Task: estimate the r2SCAN+rVV10 shifted to the HSE06 gap result for RbNaZn2Br6 (space group C2/c).
Answer: n_∞ 1.70, high-frequency relative permittivity 2.87, n(589 nm) 1.73, birefringence Δn at long wavelengths 0.037, birefringence at 589 nm 0.040 and Abbe number (ν_d) 31

Q: What does r2SCAN shifted to the HSE06 gap give for Sm5Ru2O12 (space group C2/m)?
A: The n_∞ is 2.29, the high-frequency relative permittivity is 5.25, the n(589 nm) is 2.81, the birefringence Δn at long wavelengths is 0.341, the birefringence at 589 nm is 1.381 and the optical absorption edge at 1 μm⁻¹ (direct transitions only) is 2.20 eV.

Task: estimate the r2SCAN+rVV10 shifted to the HSE06 gap result for Cs2PaI5Br (space group I4mm).
Answer: n_∞ 1.85, high-frequency relative permittivity 3.42, n(589 nm) 1.89, birefringence Δn at long wavelengths 0.016, birefringence at 589 nm 0.018 and Abbe number (ν_d) 30

Q: What does r2SCAN+rVV10 shifted to the HSE06 gap give for Fr4TeSe (space group P4/mmm)?
A: The n_∞ is 1.98, the high-frequency relative permittivity is 3.92, the n(589 nm) is 2.13, the birefringence Δn at long wavelengths is 0.007, the birefringence at 589 nm is 0.009 and the optical absorption edge at 1 μm⁻¹ (direct transitions only) is 2.68 eV.

Q: What does r2SCAN+rVV10 shifted to the HSE06 gap give for BaZnSiS4 (space group Fdd2)?
A: The n_∞ is 2.15, the high-frequency relative permittivity is 4.61, the n(589 nm) is 2.21, the birefringence Δn at long wavelengths is 0.082, the birefringence at 589 nm is 0.095 and the Abbe number (ν_d) is 24.

Task: estimate the r2SCAN shifted to the HSE06 gap result for CaGd2O4 (space group Cmcm).
Answer: n_∞ 1.97, high-frequency relative permittivity 3.87, n(589 nm) 2.00, birefringence Δn at long wavelengths 0.072, birefringence at 589 nm 0.080 and Abbe number (ν_d) 37

Q: What does r2SCAN shifted to the HSE06 gap give for NaBa2TcH6 (space group Fm-3m)?
A: The n_∞ is 2.25, the high-frequency relative permittivity is 5.07, the n(589 nm) is 2.40, the optical absorption edge at 1 μm⁻¹ (direct transitions only) is 2.60 eV, the computed blueshift of the absorption onset from the bandgap is 0.46 eV and the optical absorption edge at 10 μm⁻¹ (direct transitions only) is 2.96 eV.

Task: estimate the r2SCAN+rVV10 shifted to the HSE06 gap result for In2PaI4Cl2 (space group C2/m).
Answer: n_∞ 2.07, high-frequency relative permittivity 4.27, n(589 nm) 2.13, birefringence Δn at long wavelengths 0.071, birefringence at 589 nm 0.085 and Abbe number (ν_d) 22

Q: What does r2SCAN shifted to the HSE06 gap give for K2NiF4-type Rb2ZnF4 (space group I4/mmm)?
A: The n_∞ is 1.47, the high-frequency relative permittivity is 2.17, the n(589 nm) is 1.48, the birefringence Δn at long wavelengths is 0.001, the birefringence at 589 nm is 0.001 and the Abbe number (ν_d) is 96.

Q: What does r2SCAN shifted to the HSE06 gap give for CuCrHfS4 (space group Cm)?
A: The n_∞ is 2.93, the high-frequency relative permittivity is 8.57, the n(589 nm) is 3.83, the birefringence Δn at long wavelengths is 0.195, the birefringence at 589 nm is 0.781 and the optical absorption edge at 1 μm⁻¹ (direct transitions only) is 2.04 eV.

Q: What does r2SCAN shifted to the HSE06 gap give for La2OSeCl2 (space group Pmc21)?
A: The n_∞ is 2.19, the high-frequency relative permittivity is 4.80, the n(589 nm) is 2.28, the birefringence Δn at long wavelengths is 0.113, the birefringence at 589 nm is 0.139 and the Abbe number (ν_d) is 18.

Task: estimate the r2SCAN shifted to the HSE06 gap result for CuAl5Se8 (space group F-43m).
Answer: n_∞ 2.67, high-frequency relative permittivity 7.15, n(589 nm) 2.88, optical absorption edge at 1 μm⁻¹ (direct transitions only) 1.89 eV, computed blueshift of the absorption onset from the bandgap 0.26 eV and optical absorption edge at 10 μm⁻¹ (direct transitions only) 3.62 eV

Task: estimate the r2SCAN+rVV10 shifted to the HSE06 gap result for O (space group Fmmm).
Answer: n_∞ 1.55, high-frequency relative permittivity 2.39, n(589 nm) 1.58, birefringence Δn at long wavelengths 0.254, birefringence at 589 nm 0.243 and Abbe number (ν_d) 21
Measurements on O2 (solid) find a refractive index of 1.25 (4 K).

Task: estimate the r2SCAN+rVV10 shifted to the HSE06 gap result for Sr(OH)2·H2O (space group Pmc21).
Answer: n_∞ 1.59, high-frequency relative permittivity 2.53, n(589 nm) 1.60, birefringence Δn at long wavelengths 0.027, birefringence at 589 nm 0.028 and Abbe number (ν_d) 71

Q: What does r2SCAN+rVV10 shifted to the HSE06 gap give for La7OsBr12 (space group R-3)?
A: The n_∞ is 3.22, the high-frequency relative permittivity is 10.3, the n(589 nm) is 2.24, the birefringence Δn at long wavelengths is 1.645, the birefringence at 589 nm is 0.228 and the optical absorption edge at 1 μm⁻¹ (direct transitions only) is 0.42 eV.

Task: estimate the r2SCAN+rVV10 shifted to the HSE06 gap result for CoFeSe2 (space group P-4m2).
Answer: n_∞ 3.18, high-frequency relative permittivity 10.1, n(589 nm) 4.43, birefringence Δn at long wavelengths 0.953, birefringence at 589 nm 1.905 and optical absorption edge at 1 μm⁻¹ (direct transitions only) 1.89 eV

Q: What does r2SCAN shifted to the HSE06 gap give for ErCu(TeO3)2Br (space group P21/c)?
A: The n_∞ is 1.98, the high-frequency relative permittivity is 3.94, the n(589 nm) is 2.04, the birefringence Δn at long wavelengths is 0.171, the birefringence at 589 nm is 0.195 and the Abbe number (ν_d) is 26.

Q: What does r2SCAN shifted to the HSE06 gap give for Cu2CoSiS4 (space group Pmn21)?
A: The n_∞ is 2.64, the high-frequency relative permittivity is 6.96, the n(589 nm) is 2.97, the birefringence Δn at long wavelengths is 0.111, the birefringence at 589 nm is 0.184 and the optical absorption edge at 1 μm⁻¹ (direct transitions only) is 2.35 eV.

Q: What does r2SCAN shifted to the HSE06 gap give for CaCuO2 (space group P21/c)?
A: The n_∞ is 2.15, the high-frequency relative permittivity is 4.64, the n(589 nm) is 2.28, the birefringence Δn at long wavelengths is 0.402, the birefringence at 589 nm is 0.545 and the Abbe number (ν_d) is 11.

Task: estimate the r2SCAN+rVV10 shifted to the HSE06 gap result for K3Na3ScBr8 (space group R-3m).
Answer: n_∞ 1.67, high-frequency relative permittivity 2.80, n(589 nm) 1.69, birefringence Δn at long wavelengths 0.019, birefringence at 589 nm 0.017 and optical absorption edge at 1 μm⁻¹ (direct transitions only) 1.67 eV

Task: estimate the r2SCAN+U+rVV10 shifted to the HSE06 gap result for KMgMoCl6 (space group P-31c).
Answer: n_∞ 1.76, high-frequency relative permittivity 3.09, n(589 nm) 1.79, birefringence Δn at long wavelengths 0.023, birefringence at 589 nm 0.028 and Abbe number (ν_d) 30

Q: What does r2SCAN+U shifted to the HSE06 gap give for Pb4CrSb3O13 (space group R3m)?
A: The n_∞ is 2.23, the high-frequency relative permittivity is 4.97, the n(589 nm) is 2.32, the birefringence Δn at long wavelengths is 0.020, the birefringence at 589 nm is 0.017 and the optical absorption edge at 1 μm⁻¹ (direct transitions only) is 3.34 eV.

Task: estimate the r2SCAN+rVV10 shifted to the HSE06 gap result for C17H20N2 (space group P21).
Answer: n_∞ 1.82, high-frequency relative permittivity 3.33, n(589 nm) 1.91, birefringence Δn at long wavelengths 0.313, birefringence at 589 nm 0.442 and Abbe number (ν_d) 10

Q: What does r2SCAN shifted to the HSE06 gap give for BaTa2O3(AsO4)2 (space group R-3m)?
A: The n_∞ is 1.84, the high-frequency relative permittivity is 3.39, the n(589 nm) is 1.88, the birefringence Δn at long wavelengths is 0.012, the birefringence at 589 nm is 0.020 and the Abbe number (ν_d) is 32.